Calculated properties

Task: estimate the optB86b-vdW result for PdRh₂Ru [No. 166].
Answer: density of states within about 0.2 eV of the Fermi level 1.046 states/eV per atom and mean Fermi velocity 4.942 10⁵ m/s

Q: What does PBEsol give for a (001)-oriented film of AlCuV (about 8 Å thick, with Ag for the outermost Cu)?
A: The density of states within about 0.2 eV of the Fermi level is 0.667 states/eV per atom.

Task: estimate the r²SCAN result for the (1 1 0) surface plane of Sn₆CuAu₃Pd₂ [No. 12] (4.1 Å film).
Answer: density of states within about 0.2 eV of the Fermi level 0.510 states/eV per atom

Task: estimate the r²SCAN result for the (0 0 1) surface plane of Zr₂Hf₂N₃ [No. 12] (10.8 Å film).
Answer: density of states within about 0.2 eV of the Fermi level 0.429 states/eV per atom

Q: What does rMS-RPBEl give for a (110)-oriented film of In₂Ir (about 9 Å thick) (remark: doubtful)?
A: The density of states within about 0.2 eV of the Fermi level is 0.454 states/eV per atom.

Task: estimate the PBEsol result for the (110) surface of HfTi4C2N3 [I4mm] (6.5 Å film).
Answer: density of states within about 0.2 eV of the Fermi level 0.273 states/eV per atom

Q: What does PBEsol give for a (100)-oriented film of Hf₅C₄N (about 11 Å thick ({310} on the underlying cubic axes), with Si for the outermost C)?
A: The density of states within about 0.2 eV of the Fermi level is 0.213 states/eV per atom.

Q: What does TASK give for an ultrathin sheet of MoV₂Te₆ [No. 12] (1 layer)?
A: The density of states within about 0.2 eV of the Fermi level is 0.285 states/eV per atom.

Task: estimate the HSE06 result for the (1 1 0) surface plane of Al₃Ni₂Mn [No. 123] (5.9 Å film).
Answer: density of states within about 0.2 eV of the Fermi level 0.349 states/eV per atom, spin polarisation near the Fermi level -23.42 % and largest spin moment on one atom 3.962 μB

Task: estimate the MVS result for the (110) surface of Zr2AuB2 [Cmmm] (12.2 Å film).
Answer: density of states within about 0.2 eV of the Fermi level 0.460 states/eV per atom

Task: estimate the r²SCAN+D3(BJ)+SOC result for the (1 1 0) surface plane of Zn₃PdRh₂ [No. 123] (8.4 Å film) (remark: doubtful).
Answer: density of states within about 0.2 eV of the Fermi level 0.504 states/eV per atom

Task: estimate the r²SCAN result for the (112̄0) surface plane of In₅AgNi₂Pd₂ [No. 156] (4.4 Å film).
Answer: density of states within about 0.2 eV of the Fermi level 0.578 states/eV per atom

Q: What does r²SCAN give for Ti3In [Pmmn]?
A: The density of states within about 0.2 eV of the Fermi level is 0.800 states/eV per atom.

Task: estimate the HSEsol result for the (010) surface of VPd11 [Cmmm] (17.4 Å film).
Answer: density of states within about 0.2 eV of the Fermi level 0.742 states/eV per atom

Task: estimate the r²SCAN result for the (112̄0) surface plane of Rh₄YMgSb₂ [No. 166] (6.7 Å film) (remark: doubtful: the cells may differ in a second way, such as a distortion that only some of them made, so their differences needn't come from the stated change).
Answer: density of states within about 0.2 eV of the Fermi level 0.624 states/eV per atom

Task: estimate the optB88-vdW result for the (0 0 1) surface plane of NbSi [No. 198] (7.5 Å film).
Answer: density of states within about 0.2 eV of the Fermi level 0.610 states/eV per atom

Task: estimate the OFR2 result for InHf₄MgN₂ [No. 187].
Answer: density of states within about 0.2 eV of the Fermi level 0.417 states/eV per atom

Q: What does HSE06 give for the (1 0 0) surface plane of Pd₂Pt₅Mg [No. 139] (7.8 Å film) (remark: doubtful: the k-mesh, or the interpolation on it, may be too coarse)?
A: The density of states within about 0.2 eV of the Fermi level is 0.526 states/eV per atom.

Task: estimate the r²SCAN+SOC result for the (1 0 1) surface plane of Ti₄SiBi₂ [No. 140] (11.1 Å film).
Answer: density of states within about 0.2 eV of the Fermi level 0.956 states/eV per atom

Task: estimate the HSE03 result for the (100) surface of Hf2Ga2Al [Fdd2] (11.6 Å film).
Answer: density of states within about 0.2 eV of the Fermi level 0.456 states/eV per atom

Q: What does r²SCAN give for a (110)-oriented film of MgCa₄Sr (about 8 Å thick (on the ordered crystal's own axes), with Cd for the outermost Ca)?
A: The density of states within about 0.2 eV of the Fermi level is 0.780 states/eV per atom.

Q: What does PBEsol give for the (1 0 0) surface plane of Zn₃Ca₂ [No. 127] (7.0 Å film) (remark: doubtful)?
A: The density of states within about 0.2 eV of the Fermi level is 0.709 states/eV per atom.

Task: estimate the TASK result for AlCuCoTa [No. 99].
Answer: density of states within about 0.2 eV of the Fermi level 0.534 states/eV per atom and mean Fermi velocity 3.998 10⁵ m/s

Q: What does PBEsol+SOC give for a (001)-oriented film of Nb₂Ta (about 10 Å thick)?
A: The density of states within about 0.2 eV of the Fermi level is 1.075 states/eV per atom.